* amorphous In2O3, In atom (bonded to 5 O; 2.82 Å from the defect) at interstitial H (charge -1; as a hydroxyl; nearest metals In at 2.6 Å, In at 2.7 Å, In at 2.8 Å, In at 2.9 Å and In at 3.0 Å): DFT (r2SCAN) (remark: not checked against measurements; a learned potential made the glass; metals trap two of the electrons, and in HSE06 such forms are almost never as stable as charge +1; includes a lasting rearrangement of the glass; without the cell's charged background, about 0.2 eV higher per unit of positive charge; with the core hole its sign may differ) initial-state In 1s binding-energy shift (relative to its element's mean in the defect-free film) 0.58 eV, initial-state In 1s binding-energy shift (relative to the same atom without the defect) 0.32 eV
* amorphous InGaZnO4 of low density (4.75 g/cm³), In atom (bonded to 5 O; 2.77 Å from the defect) at interstitial H (charge -1; as a hydroxyl; nearest metals Zn at 2.6 Å, In at 2.8 Å, In at 2.8 Å, Zn at 2.9 Å and Zn at 3.1 Å): DFT (r2SCAN) (remark: not checked against measurements; a learned potential made the glass; it may ionize in a larger cell; metals trap two of the electrons, and in HSE06 such forms are almost never as stable as charge +1; without the cell's charged background, about 0.2 eV higher per unit of positive charge; with the core hole its sign may differ) initial-state In 1s binding-energy shift (relative to its element's mean in the defect-free film) -0.34 eV, initial-state In 1s binding-energy shift (relative to the same atom without the defect) 0.04 eV
* amorphous ternary oxide containing indium and zinc in a mole ratio of 5 to 1, In atom (bonded to 5 O; 3.26 Å from the defect) at interstitial H (charge +1; as a hydroxyl; nearest metals In at 2.4 Å, In at 2.5 Å, In at 2.6 Å, In at 2.8 Å and In at 3.3 Å): DFT (r2SCAN) (remark: not checked against measurements; a learned potential made the glass; without the cell's charged background, about 0.2 eV higher per unit of positive charge; with the core hole its sign may differ) initial-state In 1s binding-energy shift (relative to its element's mean in the defect-free film) -0.16 eV, initial-state In 1s binding-energy shift (relative to the same atom without the defect) -0.02 eV
* amorphous In-Ga oxide (In:Ga = 2:1), In atom (bonded to 5 O; 3.54 Å from the defect) at an O vacancy (charge +2; the missing O was bonded to 1 In and 2 Ga; nearest metals Ga at 2.1 Å, In at 2.4 Å, Ga at 2.6 Å, In at 3.3 Å and In at 3.3 Å): DFT (r2SCAN) (remark: not checked against measurements; a learned potential made the glass; without the cell's charged background, about 0.2 eV higher per unit of positive charge; with the core hole its sign may differ) initial-state In 1s binding-energy shift (relative to its element's mean in the defect-free film) -0.11 eV, initial-state In 1s binding-energy shift (relative to the same atom without the defect) 0.04 eV
* amorphous InGaZnO_x (In/Ga/Zn molar ratio 10/1/1), In atom (bonded to 5 O; 3.97 Å from the defect) at interstitial H (charge -1; as a hydroxyl; nearest metals In at 2.4 Å, In at 2.5 Å, In at 2.6 Å, In at 2.7 Å and In at 2.9 Å): DFT (r2SCAN) (remark: not checked against measurements; a learned potential made the glass; the structure isn't a minimum in HSE06; it may ionize in a larger cell; metals trap two of the electrons, and in HSE06 such forms are almost never as stable as charge +1; includes a lasting rearrangement of the glass; without the cell's charged background, about 0.2 eV higher per unit of positive charge; with the core hole its sign may differ) initial-state In 1s binding-energy shift (relative to its element's mean in the defect-free film) 0.26 eV, initial-state In 1s binding-energy shift (relative to the same atom without the defect) 0.01 eV
* amorphous In-Zn oxide (In:Zn = 1:1), In atom (with a share of the trapped electrons; neighbours O at 2.09, 2.13, 2.22 and 2.39 Å; nearest metal Zn at 2.88 Å; 4.98 Å from the defect) at interstitial H (charge -1; as a hydroxyl; nearest metals Zn at 2.2 Å, Zn at 2.4 Å, In at 2.6 Å, In at 2.6 Å and In at 2.7 Å): DFT (r2SCAN) (remark: not checked against measurements; a learned potential made the glass; metals trap two of the electrons, and in HSE06 such forms are almost never as stable as charge +1; includes a lasting rearrangement of the glass; without the cell's charged background, about 0.2 eV higher per unit of positive charge; with the core hole its sign may differ) initial-state In 1s binding-energy shift (relative to its element's mean in the defect-free film) 0.25 eV, initial-state In 1s binding-energy shift (relative to the same atom without the defect) 0.59 eV
* amorphous In-Ga-Zn oxide (In:Ga:Zn = 4:1:1), In atom (bonded to 6 O; 3.63 Å from the defect) at interstitial H (charge +1; as a hydroxyl; nearest metals In at 2.6 Å, In at 2.6 Å, In at 2.7 Å, In at 3.2 Å and In at 3.5 Å): DFT (r2SCAN) (remark: not checked against measurements; a learned potential made the glass; the structure isn't a minimum in HSE06; without the cell's charged background, about 0.2 eV higher per unit of positive charge; with the core hole its sign may differ) initial-state In 1s binding-energy shift (relative to its element's mean in the defect-free film) 0.23 eV, initial-state In 1s binding-energy shift (relative to the same atom without the defect) 0.08 eV
* amorphous InGaZnO_x (In/Ga/Zn molar ratio 2/1/1), In atom (bonded to 5 O; to 6 O without the defect; 2.47 Å from the defect) at an O vacancy holding one H (charge +1; as H on metal; the missing O was bonded to 4 In; nearest metals In at 2.0 Å, In at 2.3 Å, In at 2.5 Å, In at 2.7 Å and In at 3.6 Å): DFT (r2SCAN) (remark: not checked against measurements; a learned potential made the glass; without the cell's charged background, about 0.2 eV higher per unit of positive charge; with the core hole its sign may differ) initial-state In 1s binding-energy shift (relative to its element's mean in the defect-free film) 0.77 eV, initial-state In 1s binding-energy shift (relative to the same atom without the defect) 0.50 eV
* amorphous In-Ga-Zn oxide (In:Ga:Zn = 3:1:2), In atom (neighbours O at 2.05, 2.06, 2.14, 2.14 and 2.20 Å; nearest metal In at 3.23 Å; 2.59 Å from the defect) at an O vacancy (charge +2; the missing O was bonded to 3 In; nearest metals In at 2.1 Å, In at 2.2 Å, In at 2.6 Å, In at 2.7 Å and Zn at 3.6 Å): DFT (r2SCAN) (remark: not checked against measurements; a learned potential made the glass; without the cell's charged background, about 0.2 eV higher per unit of positive charge; with the core hole its sign may differ) initial-state In 1s binding-energy shift (relative to its element's mean in the defect-free film) 0.45 eV, initial-state In 1s binding-energy shift (relative to the same atom without the defect) 0.40 eV
* amorphous InGaZnO_x (In/Ga/Zn molar ratio 5/1/6), In atom (bonded to 6 O; 3.86 Å from the defect) at an O vacancy holding two H (charge 0; as two H on metals; the missing O was bonded to 1 In, 1 Ga and 1 Zn; nearest metals Zn at 1.9 Å, Ga at 1.9 Å, In at 2.3 Å, Zn at 3.4 Å and Zn at 3.5 Å): DFT (r2SCAN) (remark: not checked against measurements; a learned potential made the glass; with the core hole its sign may differ) initial-state In 1s binding-energy shift (relative to its element's mean in the defect-free film) -0.51 eV, initial-state In 1s binding-energy shift (relative to the same atom without the defect) -0.16 eV
* amorphous ternary oxide containing indium and gallium in a mole ratio of 1 to 1, In atom (bonded to 5 O; 3.71 Å from the defect) at an O vacancy (charge +2; the missing O was bonded to 1 In and 2 Ga; nearest metals Ga at 1.7 Å, Ga at 1.8 Å, In at 2.1 Å, Ga at 3.0 Å and Ga at 3.2 Å): DFT (r2SCAN) (remark: not checked against measurements; a learned potential made the glass; without the cell's charged background, about 0.2 eV higher per unit of positive charge; with the core hole its sign may differ) initial-state In 1s binding-energy shift (relative to its element's mean in the defect-free film) -0.10 eV, initial-state In 1s binding-energy shift (relative to the same atom without the defect) -0.15 eV
* amorphous InGaZnO_x (In/Ga/Zn molar ratio 3/1/1), In atom (bonded to 5 O; 3.47 Å from the defect) at interstitial H (charge -1; as H on metal; nearest metals Zn at 1.7 Å, In at 1.9 Å, Zn at 2.3 Å, In at 2.7 Å and In at 3.3 Å): DFT (r2SCAN) (remark: not checked against measurements; a learned potential made the glass; usually not the lowest form at this charge; includes a lasting rearrangement of the glass; without the cell's charged background, about 0.2 eV higher per unit of positive charge; with the core hole its sign may differ) initial-state In 1s binding-energy shift (relative to its element's mean in the defect-free film) -0.28 eV, initial-state In 1s binding-energy shift (relative to the same atom without the defect) 0.03 eV
* amorphous InGaZnO_x (In/Ga/Zn molar ratio 2/1/3), In atom (bonded to 5 O and 1 H; to 6 O without the defect; 1.95 Å from the defect) at an O vacancy holding one H (charge +1; as H on metal; the missing O was bonded to 2 In and 1 Zn; nearest metals Zn at 1.8 Å, In at 2.0 Å, In at 2.3 Å, In at 3.3 Å and Zn at 3.5 Å): DFT (r2SCAN) (remark: not checked against measurements; a learned potential made the glass; without the cell's charged background, about 0.2 eV higher per unit of positive charge; with the core hole its sign may differ) initial-state In 1s binding-energy shift (relative to its element's mean in the defect-free film) 0.36 eV, initial-state In 1s binding-energy shift (relative to the same atom without the defect) 0.50 eV
* amorphous InGaZnO_x (In/Ga/Zn molar ratio 2/1/2), In atom (neighbours O at 2.05, 2.11, 2.16 and 2.19 Å; H at 1.87 Å; nearest metal Zn at 3.07 Å; 1.87 Å from the defect) at an O vacancy holding two H (charge 0; as two H on metals; the missing O was bonded to 3 In and 1 Ga; nearest metals Ga at 1.9 Å, In at 2.3 Å, In at 2.6 Å, In at 2.6 Å and Ga at 3.3 Å): DFT (r2SCAN) (remark: not checked against measurements; a learned potential made the glass; with the core hole its sign may differ) initial-state In 1s binding-energy shift (relative to its element's mean in the defect-free film) 0.06 eV, initial-state In 1s binding-energy shift (relative to the same atom without the defect) -0.22 eV
* amorphous InGaZnO_x (In/Ga/Zn molar ratio 3/2/1), In atom (with a share of the trapped electrons; neighbours O at 2.21, 2.24, 2.27, 2.37, 2.39 and 2.41 Å; nearest metal In at 2.86 Å; 3.55 Å from the defect) at an O vacancy holding one H (charge -1; as H on metal; the missing O was bonded to 2 In and 1 Zn; nearest metals In at 2.0 Å, Zn at 2.3 Å, In at 2.5 Å, Ga at 2.8 Å and Ga at 3.4 Å): DFT (r2SCAN) (remark: not checked against measurements; a learned potential made the glass; it may ionize in a larger cell; metals trap two of the electrons, and in HSE06 such forms are almost never as stable as charge +1; without the cell's charged background, about 0.2 eV higher per unit of positive charge; with the core hole its sign may differ) initial-state In 1s binding-energy shift (relative to its element's mean in the defect-free film) 0.43 eV, initial-state In 1s binding-energy shift (relative to the same atom without the defect) 0.18 eV
* amorphous In-Ga oxide (In:Ga = 3:1), In atom (bonded to 5 O; 3.92 Å from the defect) at an O vacancy holding one H (charge +1; as H on metal; the missing O was bonded to 3 In and 1 Ga; nearest metals Ga at 1.7 Å, In at 2.2 Å, In at 2.5 Å, Ga at 3.3 Å and In at 3.4 Å): DFT (r2SCAN) (remark: not checked against measurements; a learned potential made the glass; without the cell's charged background, about 0.2 eV higher per unit of positive charge; with the core hole its sign may differ) initial-state In 1s binding-energy shift (relative to its element's mean in the defect-free film) 0.33 eV, initial-state In 1s binding-energy shift (relative to the same atom without the defect) 0.16 eV
* amorphous ternary oxide containing indium and gallium in a mole ratio of 1 to 2, In atom (bonded to 6 O; 3.77 Å from the defect) at an O vacancy holding one H (charge +1; as H on metal; the missing O was bonded to 1 In and 3 Ga; nearest metals Ga at 2.1 Å, Ga at 2.1 Å, In at 2.2 Å, Ga at 2.4 Å and Ga at 3.2 Å): DFT (r2SCAN) (remark: not checked against measurements; a learned potential made the glass; without the cell's charged background, about 0.2 eV higher per unit of positive charge; with the core hole its sign may differ) initial-state In 1s binding-energy shift (relative to its element's mean in the defect-free film) 0.05 eV, initial-state In 1s binding-energy shift (relative to the same atom without the defect) 0.12 eV
* amorphous ternary oxide containing indium and zinc in a mole ratio of 1 to 3, In atom (bonded to 6 O; to 5 O without the defect; 2.72 Å from the defect) at an O vacancy (charge +2; the missing O was bonded to 2 In and 1 Zn; nearest metals In at 2.3 Å, Zn at 2.3 Å, In at 2.7 Å, Zn at 2.8 Å and Zn at 2.9 Å): DFT (r2SCAN) (remark: not checked against measurements; a learned potential made the glass; without the cell's charged background, about 0.2 eV higher per unit of positive charge; with the core hole its sign may differ) initial-state In 1s binding-energy shift (relative to its element's mean in the defect-free film) 0.13 eV, initial-state In 1s binding-energy shift (relative to the same atom without the defect) 0.44 eV
* amorphous InGaZnO_x (In/Ga/Zn molar ratio 1/3/2), In atom (bonded to 5 O; to 6 O without the defect; 2.42 Å from the defect) at an O vacancy (charge 0; the missing O was bonded to 1 In, 1 Ga and 1 Zn; nearest metals Ga at 1.4 Å, Zn at 1.6 Å, In at 2.4 Å, Ga at 3.1 Å and In at 3.4 Å): DFT (r2SCAN) (remark: not checked against measurements; a learned potential made the glass; with the core hole its sign may differ) initial-state In 1s binding-energy shift (relative to its element's mean in the defect-free film) 0.24 eV, initial-state In 1s binding-energy shift (relative to the same atom without the defect) 0.40 eV
* amorphous InGaZnO_x (In/Ga/Zn molar ratio 1/1/2), In atom (bonded to 6 O; 3.99 Å from the defect) at an O vacancy holding two H (charge +2; as one H on metal and a hydroxyl; the missing O was bonded to 2 In and 2 Zn; nearest metals Zn at 1.8 Å, In at 2.1 Å, In at 2.4 Å, Zn at 3.0 Å and Ga at 3.4 Å): DFT (r2SCAN) (remark: not checked against measurements; a learned potential made the glass; without the cell's charged background, about 0.2 eV higher per unit of positive charge; with the core hole its sign may differ) initial-state In 1s binding-energy shift (relative to its element's mean in the defect-free film) -0.71 eV, initial-state In 1s binding-energy shift (relative to the same atom without the defect) -0.07 eV
* amorphous InGaZnO_x (In/Ga/Zn molar ratio 1/4/1), In atom (bonded to 6 O; 3.98 Å from the defect) at an O vacancy (charge 0; the missing O was bonded to 1 In and 2 Ga; nearest metals Ga at 1.3 Å, Ga at 1.6 Å, In at 2.2 Å, In at 3.4 Å and Ga at 3.4 Å): DFT (r2SCAN) (remark: not checked against measurements; a learned potential made the glass; with the core hole its sign may differ) initial-state In 1s binding-energy shift (relative to its element's mean in the defect-free film) -0.39 eV, initial-state In 1s binding-energy shift (relative to the same atom without the defect) 0.04 eV
* amorphous InGaZnO_x (In/Ga/Zn molar ratio 4/2/3), In atom (bonded to 6 O; 3.14 Å from the defect) at an O vacancy (charge 0; the missing O was bonded to 4 In; nearest metals In at 2.2 Å, In at 2.2 Å, In at 2.4 Å, In at 2.4 Å and In at 3.1 Å): DFT (r2SCAN) (remark: not checked against measurements; a learned potential made the glass; with the core hole its sign may differ) initial-state In 1s binding-energy shift (relative to its element's mean in the defect-free film) -0.13 eV, initial-state In 1s binding-energy shift (relative to the same atom without the defect) -0.07 eV
* amorphous ternary oxide containing indium and zinc in a mole ratio of 1 to 2, In atom (bonded to 6 O; 3.35 Å from the defect) at interstitial H (charge +1; as a hydroxyl; nearest metals Zn at 2.5 Å, Zn at 2.6 Å, In at 2.6 Å, In at 2.6 Å and Zn at 2.8 Å): DFT (r2SCAN) (remark: not checked against measurements; a learned potential made the glass; without the cell's charged background, about 0.2 eV higher per unit of positive charge; with the core hole its sign may differ) initial-state In 1s binding-energy shift (relative to its element's mean in the defect-free film) -0.02 eV, initial-state In 1s binding-energy shift (relative to the same atom without the defect) 0.03 eV
* amorphous In-Zn oxide (In:Zn = 1:5), In atom (bonded to 6 O; 3.80 Å from the defect) at an O vacancy (charge 0; the missing O was bonded to 4 Zn; nearest metals Zn at 1.5 Å, Zn at 1.8 Å, Zn at 2.0 Å, Zn at 2.4 Å and Zn at 3.2 Å): DFT (r2SCAN) (remark: not checked against measurements; a learned potential made the glass; with the core hole its sign may differ) initial-state In 1s binding-energy shift (relative to its element's mean in the defect-free film) 0.05 eV, initial-state In 1s binding-energy shift (relative to the same atom without the defect) -0.01 eV